Task: estimate the DFT-r2SCAN result for Sr5AgIn4 (space group P4/mmm).
Answer: real permittivity ε′ at 633 nm -8.1 and dielectric loss factor ε″ at 633 nm wavelength 9.5

Q: What does r2SCAN+rVV10 give for inverse perovskite La3InN?
A: The real permittivity ε′ at 633 nm is -4.6 and the dielectric loss factor ε″ at 633 nm wavelength is 18.

Q: What does DFT-r2SCAN give for La1 Ni2 Zn9 (space group I41/amd)?
A: The real permittivity ε′ at 633 nm is -4.4 and the dielectric loss factor ε″ at 633 nm wavelength is 24.

Q: What does DFT-r2SCAN give for Fe1 Mn4 Rh5 (space group P4/mmm)?
A: The real permittivity ε′ at 633 nm is -1.4 and the dielectric loss factor ε″ at 633 nm wavelength is 22.

Task: estimate the DFT-r2SCAN result for Al1 Cu1 (space group Pmmn).
Answer: real permittivity ε′ at 633 nm -11 and dielectric loss factor ε″ at 633 nm wavelength 35

Q: What does DFT-r2SCAN give for Rh1 Ta5 W4 (space group P4/mmm)?
A: The real permittivity ε′ at 633 nm is -5.6 and the dielectric loss factor ε″ at 633 nm wavelength is 21.

Q: What does DFT-r2SCAN give for Cu1 Zn1 Zr1 (space group P-6m2)?
A: The real permittivity ε′ at 633 nm is -12 and the dielectric loss factor ε″ at 633 nm wavelength is 30.

Q: What does DFT-r2SCAN give for Ga1 La2 Pt4 Si3 (space group P-4m2)?
A: The real permittivity ε′ at 633 nm is -3.4 and the dielectric loss factor ε″ at 633 nm wavelength is 12.

Q: What does r2SCAN+rVV10 give for Bi1 Ca1 Cu1 (space group P63/mmc)?
A: The real permittivity ε′ at 633 nm is 18 and the dielectric loss factor ε″ at 633 nm wavelength is 29.

Task: estimate the r2SCAN+rVV10 result for C1 F3 Sc3 (space group R-3).
Answer: real permittivity ε′ at 633 nm 4.1 and dielectric loss factor ε″ at 633 nm wavelength 2.3

Task: estimate the DFT-r2SCAN result for ordered HfNiCuIn0.5Al0.5 (space group P-4m2).
Answer: real permittivity ε′ at 633 nm -0.12 and dielectric loss factor ε″ at 633 nm wavelength 14

Task: estimate the r2SCAN+rVV10 result for Eu5 In2 Sb6 (space group Pbam).
Answer: real permittivity ε′ at 633 nm 13 and dielectric loss factor ε″ at 633 nm wavelength 8.5